First-principles data

crystal  symmetry  method  average electron effective mass [m_0]
Na2NpTeO7  Ama2  r²SCAN  29.00
C₃H₆N₄O  P2₁/c, No. 14  r2SCAN+rVV10  7.80